Crystal	Space group	Case	Method	Result	measured
Ga4CuAu3Sr2	C222	neutral N in an interstitial position, 30 atoms per supercell	HSE06	density of electronic states g(E) within roughly 0.4 eV on either side of the Fermi level 0.332 states/eV per atom	-
RuV11	C2/m	W replacing vanadium (site 1 of 5), 1-in-22 replacement	PBEsol	density of electronic states g(E) within roughly 0.4 eV on either side of the Fermi level 1.262 states/eV per atom	-
corundum-type V2O3	R-3c	-	PBEsol	density of electronic states g(E) within roughly 0.4 eV on either side of the Fermi level 0.513 states/eV per atom; spin polarization near the Fermi level 22.92 %; maximum atom-resolved spin moment 0.870 μB	ordered moment = 1.2 μB (for V)
Cu3AlS4	I-42m	-	r2SCAN+D3(BJ)+SOC	density of electronic states g(E) within roughly 0.4 eV on either side of the Fermi level 0.615 states/eV per atom	-
Ga5AuLa	P4/mmm	-	mBEEF	density of electronic states g(E) within roughly 0.4 eV on either side of the Fermi level 0.388 states/eV per atom	-
CdAl7Cu4Co2Ru2	I4mm	dopants on mutually distant sites	SCAN	density of electronic states g(E) within roughly 0.4 eV on either side of the Fermi level 0.295 states/eV per atom	-
Ni3Cu	P4/mmm	Ag substituting for Cu, 1 in 8	OFR2	density of electronic states g(E) within roughly 0.4 eV on either side of the Fermi level 1.159 states/eV per atom; spin polarization near the Fermi level -59.42 %; net spin magnetisation per cell 13.68 μB; maximum atom-resolved spin moment 0.652 μB	-
Zr2AuC	P63/mmc	Si substituting for C, 1 in 8	r²SCAN	density of electronic states g(E) within roughly 0.4 eV on either side of the Fermi level 0.649 states/eV per atom	-
Hf4GeC2Bi	P-6m2	Si replacing Ge, 1-in-4 replacement	HSE06	density of electronic states g(E) within roughly 0.4 eV on either side of the Fermi level 0.348 states/eV per atom	-
Ga2YSb	P4/mmm	neutral Y-on-Sb antisite defect, 32 atoms per supercell	LDA	density of electronic states g(E) within roughly 0.4 eV on either side of the Fermi level 0.449 states/eV per atom	-
ordered MoVS3.5Se0.5	P1	-	GAM	density of electronic states g(E) within roughly 0.4 eV on either side of the Fermi level 0.572 states/eV per atom	-
AgPd2Y5	Fmmm	-	optB88-vdW	density of electronic states g(E) within roughly 0.4 eV on either side of the Fermi level 1.139 states/eV per atom	-